HSE06 predicts that CdAl₄As₄Se [Cm] has a calculated band gap of 2.4 eV.
AMSET (on r2SCAN's bands) gives La3Al5O12 [Ia-3d] (wavelength: 165, thickness: 2000, diameter: 80, bias: 5, gap: HSE06, bands: semilocal) an electron mobility in the photodiode of 19.9 cm²/Vs and a hole mobility in the photodiode of 7.9 cm²/Vs.
derived from Berry phases for the Born charges (r2SCAN+U) predicts that BaV4O9 [P2/c] has a maximum principal value of the vanadium Born effective charge tensor of 5.76 e.
optB86b-vdW gives Pb₂Se₃ [C2/m] a calculated density of 7.43 g/cm3 and an electronic DOS g(EF) of 0.037 per eV per atom.
Ziman's formula (on r2SCAN's electron-phonon coupling, with PBEsol's spin-orbit correction) predicts that Nb3Au2 [I4/mmm] has a d ln ρe-ph/dT at T = 300 K (r2SCAN, SOC-corrected where applicable) of 0.362 % per K.
r2SCAN+rVV10 predicts that Th₅As₄Te [R3̄m] has a bulk modulus B of 102 GPa.
r2SCAN+rVV10 gives BiIn₄Te₃ [R3̄m] a volume of 30 A^3/atom.
r2SCAN gives a Sr₂LuBiO₆(010) slab [P2₁/c] a specific surface energy of 1.3 J m-2.
r2SCAN gives AgZn2BO4 [I-42m] a lattice thermal conductivity κa at 300 K from r2SCAN BTE calculations of 7.15 W/(m K), a b-axis κl at T = 300 K obtained by solving the BTE with the r²SCAN functional of 7.15 W/(m K), a c-axis κ_lat at 300 K from first-principles Boltzmann transport (r²SCAN) of 5.25 W/(m K), a thermal-conductivity-weighted median phonon mean free path at 300 K from r2SCAN BTE calculations of 38.8 nm, a directionally averaged lattice thermal conductivity κl at 300 K for a monoisotopic composition (Peierls–Boltzmann equation, r2SCAN) of 6.69 W/(m K) and a relative weight of four-phonon processes in the scattering of heat-conducting phonons at 300 K (r2SCAN Boltzmann transport) of 14.5 %.
PBEsol predicts that cementite-type Pd₃P has a resistivity of a square wire of width 8 nm at 300 K of 52.2 μΩ-cm.
r2SCAN gives CoRu₆Si [P4/mmm] a modulus of rigidity (G) of 120 GPa and a modulus of elasticity of 316 GPa.
r2SCAN predicts that Fe₄Al [I4/m] has a bulk modulus B of 156 GPa.
r2SCAN gives Sc₄GaTe [Pnma] a modulus of rigidity (G) of 43 GPa and a modulus of elasticity of 108 GPa.
r2SCAN, from the elastic constants gives alpha-AgGaO₂ a longitudinal sound velocity vl (polycrystalline average) of 5.57 km s⁻¹, a polycrystalline transverse sound velocity of 2.60 km s⁻¹ and a Debye temperature (TD) derived from the elastic tensor of 349 K.
r2SCAN predicts that B20 RuSi has a TDDFT absorption depth at 30.4 nm of 22.8 nm, a TDDFT absorption depth at 58.4 nm of 7.7 nm, a 30.4 nm reflectivity calculated with time-dependent DFT of 0.94 % and a 58.4 nm reflectivity calculated with time-dependent DFT of 32.4 %.
r2SCAN+U predicts that Ca3Cu2(AsO4)4 [P1] has a modulus of rigidity (G) of 18 GPa and a modulus of elasticity of 48 GPa.